## Mg4HgSSe4 (R3m, no. 160)
DFT-PBEsol results
lowest optical phonon frequency at Γ (imaginary shown as negative): 21.57 1/cm

## InBrI2 (Cm)
AFQMC results
atomization energy per atom: 2.409 eV/atom

## In3Ga2N4As (R3m, no. 160), +1.5% strain applied along the [0001] axis
PET-OMAD-S (machine-learned potential) results
remark: without LO-TO splitting
highest Γ-point phonon frequency: 638 1/cm

## YAl2ScO6 (P1, no. 1)
DFT-PBEsol results
bulk modulus B: 164 GPa

## Sc4ZrRh (P4/mmm, no. 123)
DFT-HSE06 results
atomic volume: 22.2 Å^3/atom

## fcc elemental silver, +0.8% strain applied along the [111] axis
DFT-PBEsol results
electrical resistivity at 300 K: 1.7 μΩ-cm
expt.: unstrained Ag (Fm-3m): resistivity = 1.6 μΩ cm (300 K)

## ScRhNi2 (P4/mmm, no. 123)
DFT-HSE06 results
remark: doubtful: it relaxed to a cell whose proportions differ from the given one's by over 8%
atomic volume: 13.9 Å^3/atom

## Cu3InFe2S6 (C2, no. 5)
DFT (LDA) results
remark: not the ground state
density of states N(E) averaged over approximately EF ± 0.4 eV: 0.732 states/eV per atom
spin polarisation of the electronic states near the Fermi level: -20.18 %
maximum site-projected spin moment: 2.522 μ_B

## Pb2Zn2S3Te (Pm)
MACE-MPA-0 (machine-learned potential) results
remark: without LO-TO splitting
highest Γ-point phonon frequency: 286 1/cm

## SrN3Br (P2_1/m, no. 11)
DFT-PBEsol results
G_VRH: 22.70 GPa
Hill-averaged Young's modulus: 57.71 GPa
Poisson's ratio (Voigt–Reuss–Hill average): 0.271
vL (polycrystal): 4.285 km/s
shear sound speed (polycrystalline): 2.401 km/s

## TaCuNi (P6_3/mmc, no. 194)
HISS results
computed bandgap energy: 0.00 eV

## SrYAgSe3 (C2/m)
DFT-r2SCAN results
electron band mass: 0.42 mₑ

## Ba3Zn2P4 (C2/m)
DFT-PBEsol results
E_form: -0.88 eV/atom

## ZnHg4Se2Te3 (I-4m2, no. 119)
DFT-PBEsol results
lowest optical phonon frequency at Γ (imaginary shown as negative): 16.99 1/cm

## ZrTiTa2Mo6 (Amm2, no. 38), -0.5% (001) biaxial strain
DFT-PBEsol results
density of states N(E) averaged over approximately EF ± 0.2 eV: 0.829 states/eV per atom
strain energy per atom: 0.756 meV/atom
mean biaxial stress (tension positive): -1.619 GPa

## In4N2PSb (P3m1), -3% biaxial strain in the (0001) plane, other dimensions held
DFT-r2SCAN results
lowest optical phonon frequency at Γ (imaginary shown as negative): 17.37 1/cm

## Ti5NbC3 (P31m)
DFT-r2SCAN results
a-axis length: 5.308 Å
c-axis lattice parameter: 4.921 Å
D_calc: 5.093 g/cc
average distance from each atom to its closest neighbor: 2.121 Å

## BaTiN2 (I-42d, no. 122)
DFT-PBEsol results
bulk modulus B: 102 GPa

## Sr3Ag2Sn2P4 (P-3m1, no. 164), lattice parameters set to Sr3Ag2Zn2P4 values
DFT-r2SCAN results
remark: without LO-TO splitting
highest Γ-point phonon frequency: 305 1/cm

## KScSe2 (R-3m, no. 166)
DFT-HSE06 results
computed bandgap energy: 2.35 eV

## ZrTiTe4 (P2/m)
rVV10 results
remark: without LO-TO splitting
highest Γ-point phonon frequency: 230 1/cm

## La2Zn3InAl4 (Amm2, no. 38)
DFT-HSE06 results
lowest optical phonon frequency at Γ (imaginary shown as negative): 74.66 1/cm

## Co7Ag (Fm-3m, no. 225), lattice parameters set to Co7Cu values
DFT-r2SCAN results
average distance from each atom to its closest neighbor: 2.488 Å
mean distance between the silver site and the 12 closest atoms: 2.488 Å

## Ag2MnSiS3Se (Cm, no. 8)
MACE-MPA-0 (machine-learned potential) results
E_form: -0.41 eV/atom